Sr3Nd2UAs6 (#12) | r²SCAN+rVV10 | energy separation ΔE to the next valence band 0.16 eV
CaRh2Ga2B (P4/mmm) | DFT (r2SCAN) | ε′(633 nm) 0.70 | absorptive part ε2 of the complex permittivity for 633 nm light 11
Cs2TiS3 (#63) | r²SCAN+rVV10 | electron occupation of the 5p subshell per cesium atom 6.0 | DOS-weighted average of E − E_VBM over occupied Cs 5p states -8.03 eV | electron occupation of the 3d subshell per titanium atom 2.6 | electron occupation of the 3p subshell per sulfur atom 4.9 | DOS-weighted average of E − E_VBM over occupied S 3p states -1.77 eV
Pa2H5 (#72) | DFT (r2SCAN) | worst-axis ρ0λ 15.4 ×10⁻¹⁶ Ω m²
Ni3Cu3In2 (Pmmm) | DFT (r2SCAN) | ε2 at 0.5 eV excluding the intraband (Drude) term 85 | ε2 at 0.75 eV excluding the intraband (Drude) term 43 | ε2 at 1 eV excluding the intraband (Drude) term 32 | ε2 at 1.25 eV excluding the intraband (Drude) term 25 | ε2 at 1.5 eV excluding the intraband (Drude) term 18 | ε2 at 2 eV excluding the intraband (Drude) term 15
Sr2Mg6Al (#12) | DFT (r2SCAN) | unsigned quadrupole coupling constant (QCC) of Al 5.55 MHz | maximum aluminum nuclear quadrupole resonance (NQR) frequency 1.65 MHz
KTl2RuBr8 (#10) | r²SCAN+rVV10 | electron occupation of the 3p subshell per potassium atom 6.0 | barycentre of the filled part of the K 3p band referenced to the Fermi energy -13.27 eV | electron occupation of the 6s subshell per thallium atom 1.6 | barycentre of the filled part of the Tl 6s band referenced to the Fermi energy -5.19 eV | electron occupation of the 6p subshell per thallium atom 1.2 | electron occupation of the 4d subshell per ruthenium atom 6.9
Co3NiP4 (#6) | DFT (r2SCAN) | distance between the nearest cobalt and phosphorus atoms 2.17 Å | distance between the nearest nickel and phosphorus atoms 2.22 Å
K2HfTeO6 (Fm-3m) | DFT (r2SCAN) | mean net atomic charge of K from Bader analysis 0.83 e | mean net atomic charge of Hf from Bader analysis 2.75 e | mean net atomic charge of Te from Bader analysis 3.52 e | mean net atomic charge of O from Bader analysis -1.32 e
CsK2CuF6 (P21/c) | DFT (r2SCAN) | magnetic moment per atom 0.00 μB/atom
TiVMoRh (P4mm) | DFT (r2SCAN) | λ at the reflectance dip 420 nm | dip reflectance 54 %
TaPtCu4 (F-43m) | DFT (r2SCAN) (remark: metallic, and in good metals electrons carry most of the heat) | electronic thermal conductivity κe at 300 K estimated using the Wiedemann-Franz law 15 W/m-K | Pugh ratio (K/G) 2.22 | longitudinal elastic wave velocity (vl) 5.07 km/s | S-wave velocity VS 2.69 km/s | average speed of sound 3.01 km/s | θD 383 K | minimum phonon thermal conductivity 1.1 W/m-K
ZrRh2 (#194) | DFT (r2SCAN) | C11 310 GPa | C12 190 GPa | C13 120 GPa | C33 354 GPa | C44 38.1 GPa
Sc4PS3 (#65) | DFT (r2SCAN) | plasma energy ħω_p 4.79 eV | square root of the mean-square Fermi velocity 6.00 ×10⁵ m/s | electrical resistivity times electron MFP 13.7 ×10⁻¹⁶ Ω m² | plasma frequency along the direction where it is lowest 4.45 eV | maximum plasma frequency 5.08 eV | product of resistivity and electron mean free path along the most favourable axis 12.5 ×10⁻¹⁶ Ω m²
TiMo11 (#65) | DFT (r2SCAN) | bulk modulus B 258 GPa
La6In5Sn (#71) | DFT (r2SCAN) | D(EF) 0.39 per eV per atom